First-principles data

formula	space group	method	remark	cell volume per atom [Å^3/atom]
trigonal Hg3Mn5S8	P3m1	PET-OMat-S (machine-learned potential)	not the ground state	24.0